DFT results

| Compound | Symmetry | System | Theory | Remark | Result |
|---|---|---|---|---|---|
| otherwise hydrogen-terminated Si(110) surface | - | reaction CH3* + H* → CH4(g) (recombinative desorption) at two top atoms that surface each other across a trough (Si-CH3 and Si-H), 1.25 nm² cell | HSE06-D3(BJ)//r2SCAN+rVV10 | r2SCAN+rVV10 missed its lab check on barriers | activation barrier relative to the start of the reaction pathway 2.97 eV; reverse barrier from the adsorbed products 1.05 eV |
| As1 B1 | F-43m | 90° Shockley partial, Burgers vector 1/6⟨112⟩, line along ⟨110⟩, glide plane (111), core structure: glide set, with the double-period reconstruction, dipole array with cores 17 Å apart | HSE06 on r2SCAN geometries | not checked against measurements | total energy per unit length of dislocation line, E_core + Eel + ESF, As/B core average 0.924 eV/Å |
| SiH3OCH(CH2N(CH3)2)(CH3) on a (111)-oriented Ni surface | - | - | r2SCAN+rVV10//rev-vdW-DF2 | the same calculation in rev-vdW-DF2 missed its lab check | adsorption energy ΔE_ads (exothermic negative) -0.89 eV; formation energy relative to CH4(g), NH3(g), H2O(g), SiH4(g) and H2(g) 3.48 eV |
| single substitutional N impurity in the surface plane of Ti(0001) | - | N relaxes off the site | rev-vdW-DF2 | this method missed its lab check on pure metals; magnetic, but relaxed without spin | reaction energy of N-for-Ti substitution by NH3 gas, with 3/2 H2(g) and solid Ti as by-products -1.79 eV; E_seg (vs. equivalent site 4.5 Å deep, negative when this site is preferred) -1.18 eV |
| Σ49 (853)[-111] symmetric tilt grain boundary in fcc Ir | - | - | PBEsol+SOC + Landauer transport | the same calculation in r2SCAN missed its lab check | Sharvin-corrected specific resistance 0.691 fΩ m²; mean reflection coefficient for electrons 56.9 %; Landauer conductance divided by cross-sectional area 0.8229 ×10¹⁵ S/m² |
| Ni-Al compound NiAl | Pm-3m | antiphase boundary on (110), with a shift of 1/2[1-11], after sliding sideways from the ideal structure | r2SCAN meta-GGA | this method missed its lab check | planar fault energy 550 mJ/m² |
| gas-phase dissociative ionization e⁻ + GaBr3(OMe2) → GaBr3 + Me2O⁺ + 2 e⁻ | - | - | PBE0-D3(BJ)//ωB97X-D3(BJ) | not checked against measurements | 0 K thermochemical threshold energy 10.50 eV |
| a-InGaZnO4 functionalized with OH at 6.9 groups/nm² | - | surface O atom (bonded to H and Ga, and to Si of the adsorbate; donating an H bond to O; 0.4 Å above the adsorbate-free surface's top heavy atom) beside intact adsorbed SiH2Cl2, coverage 0.86 per nm² | HSE06 ΔSCF on r2SCAN+rVV10 geometries | its lab check passed, but had no case like this; one small patch, and a learned potential made the glass; the surface is metastable, as it has a lower form; at best metastable, as a reacted form is lower | O 1s binding energy (referenced to the vacuum level of the adsorbate-free surface, calibrated to one measured line) 537.60 eV; O 1s core-level shift with respect to the substrate line 3.07 eV |
| interstitial N2 in an amorphous In–Ga–Zn oxide with atomic ratio In:Ga:Zn = 2:1:1 | - | charge 0, as an N2 molecule, with N bonded to no metal, and N bonded to no metal | r2SCAN meta-GGA | a learned potential made the glass | N–N bond distance 1.094 Å; largest harmonic vibrational wavenumber with only the defect atoms free to move 2400 cm⁻¹; average Bader effective charge of the N in question -0.02 e |
| the reaction CH3C(C)CHC(C)CH3* → CH3C(C)CHC(C)CH2* + H* on Ru(0001) | - | - | optB88-vdW//rev-vdW-DF2 | the same calculation in rev-vdW-DF2 missed its lab check | ETS − EIS, with the adsorbed reactant as initial state 1.13 eV |
| CsCl-type ScRu | - | (111) top surface, current along [10-1], single crystal with fully diffuse surfaces | r2SCAN + a Boltzmann size-effect model | not checked against measurements; its bulk resistivity comes from a calculation that missed its lab check | electrical resistivity at T = 295 K for a square cross-section interconnect line with 5 nm width 21.6 μΩ-cm; electrical resistivity at T = 295 K for a square cross-section interconnect line with 10 nm width 14.1 μΩ-cm; electrical resistivity at T = 295 K for a square cross-section interconnect line with 20 nm width 10.3 μΩ-cm |
| InMe3 adsorbed on amorphous Si3N4 with 4.3 NH2 and 4.3 NH per nm² | - | coverage 0.86 per nm², intact | r2SCAN+rVV10 | one small patch, and a learned potential made the glass; the surface is metastable, as it has a lower form; at best metastable, as a reacted form is lower in r2SCAN+rVV10 | minimum In-N distance between adsorbate In and surface N 2.38 Å; largest In-C bond length change upon adsorption 0.032 Å |
| amorphous silicon oxycarbide with 9% C and no H (modelled as Si42C10O64) | - | one NH3 molecule, at one cell's bottleneck, in a ring of 9 Si and 9 O atoms, centred 2.39 Å from the nearest atom of the undisturbed glass, closest contact H to O 2.17 Å | r2SCAN+rVV10 | not checked against measurements; the glass is a bond-switching model; for the intact gas, which may also react with the glass | gas permeation barrier, taken as the maximum insertion energy along the easiest path through the glass with respect to the free gas -0.04 eV; migration energy Em (deepest site to the peak of the lowest-barrier path across the glass) 1.07 eV; change in the permeation barrier due to zero-point motion 0.11 eV |
| hydroxylated β-Ga2O3(010), with 5.8 terminal OH and 5.8 bridging OH per nm² | - | etch step *Ga + *OH + HF(g) → *Ga-F + H2O(g) (HF turning OH into H2O), 1.37 nm² cell | transition-state theory on HSE06-D3(BJ)//r2SCAN+rVV10 | not checked against measurements; the products lie above the transition state | log10 k (k in s⁻¹, reaction from the adsorbed state, 25 °C) 9.0; log10 k (k in s⁻¹, reaction from the adsorbed state, 250 °C) 10.7; log10 k (k in s⁻¹, reaction from the adsorbed state, 600 °C) 11.6 |
| MoP | P-6m2 | free-standing 0.8 nm thick (0001) film, 5 atomic layers, both faces Mo-terminated, with 5.5 H atoms/nm² adsorbed in an ordered layer on the top face | r2SCAN meta-GGA | not checked against measurements; magnetic here, unlike the bulk, perhaps spuriously | adsorption energy per H atom relative to ½ H2 (negative = bound, no ZPE) -0.93 eV |
| amorphous InGaO_x (In/Ga = 1/1) | - | In atom (bonded to 6 O; 2.74 Å from the defect) at interstitial H (charge +1; as a hydroxyl; nearest metals In at 2.6 Å, In at 2.7 Å, In at 2.7 Å, In at 3.0 Å and Ga at 3.0 Å) | r2SCAN meta-GGA | such values missed their lab check, which had only other elements; a learned potential made the glass; includes a lasting rearrangement of the glass | nuclear quadrupole interaction constant C_Q(¹¹⁵In) -179 MHz; ηQ 0.56 |